Calculated properties

According to AM05, the V-Co-Ni-Sn compound V2CoNi3Sn2 in Pn-3m, No. 224 has a magnetic moment of 0.22 μB per atom.
According to hybrid DFT (HSE06), MgVF5 (magnesium vanadium fluoride) in C2/c, No. 15 has a magnetic moment of 0.29 μB per atom.
At the DFT-PBE level, calcite-type CoCO3 (remark: not the ground state) shows a magnetic moment of 0.60 μB per atom.
According to DFT-PBE, Y3HoN4 (yttrium holmium nitride) in Pm-3m, No. 221 has a magnetic moment of 0.51 μB per atom.